Sc4P3 (I4/mmm) | r²SCAN | density 3.14 g/cm3 | energy relative to the most stable decomposition products 84 meV/atom | cohesive energy 5.17 eV/atom | electronic DOS g(EF) 0.37 per eV per atom
Na₂HgSiO₄ (Pc, No. 7) | r²SCAN | bulk modulus B 73 GPa
Cr₁₇FeSi₃₆ (P4/mmm, No. 123), compare: mixture | RPBE | RPBE equilibrium volume 12.11 A^3/atom | energy of formation E_f at the RPBE level -0.315 eV/atom | largest magnetic moment on any atom in GGA-RPBE 1.01 μB
(001) Cs₂Rb₆K₆Si₄Te₃F₂₄ surface (I4̄m2, No. 119) | HSE06, as a correction to r2SCAN (remark: about 0.5 eV less on a face of like energy) | depth of the HSE06 conduction band minimum below the vacuum level 0.74 eV | IP (HSE06, most stable facet) 3.81 eV
Bi7Se11 (R-3m) | r2SCAN+rVV10 | magnetic moment per atom 0.00 μ_B/atom
Ni₃Pt₂Ag₂ (R3̄m, No. 166) | r2SCAN+rVV10 | bulk modulus B 196 GPa
LiIrCuZn₃ (P3m1, No. 156) | r²SCAN | ΔHf -0.25 eV/atom
Nd2CuGa3 (P6/mmm), (10-11) surface | r²SCAN | surface energy σ 1.18 J/m^2